Computed values

formula	symmetry	system	functional	net magnetic moment μ [Bohr magnetons per atom]
gadolinium silver silicide GdAgSi	P-62m	(10-10)-oriented surface, 18.1 Å film	DFT-HSE06	2.3
RuCo3 intermetallic	P-6m2	(11-20)-oriented surface, 7.7 Å film	DFT-r2SCAN	1.5
MnAgIn2SeS3	Cm	-	DFT-HSE06	0.6
hafnium molybdenum oxide HfMoO4	I41/amd	(110)-oriented surface, 7.0 Å film	HISS	0.3
EuPdGe3	I4mm	(100) surface, 8.9 Å film	HISS	1.4
cobalt selenide CoSe2	-	thin (001)-oriented layer, about 10 Å thick, with S for the outermost Se	DFT-PBEsol	0.1
Heusler InCu2Nd	-	(110)-oriented surface, 4.7 Å film	DFT-r2SCAN	1.0
orthorhombic MnErO3	-	-	DFT-PBEsol	1.2